DFT results

Formula, Space group, System, Theory, Remark, Harmonic average of the effective mass of holes over crystal directions [m₀]
ordered Mg0.5Zn0.5SiN2, "Pc, No. 7", at 10 GPa, r2SCAN+rVV10, -, 1.106
AlB3N4, "Pmm2, No. 25", -, optB88-vdW, -, 1.177
ordered NaZnAs0.25P0.75, "P-43m, No. 215", -, GGA-PBEsol, doubtful: the gap is so narrow that the bands may be inverted, 0.061
In2GaAlO6, P-6m2, -1.6% uniaxial strain along [0001], PBEsol+D3(BJ), doubtful, 1.727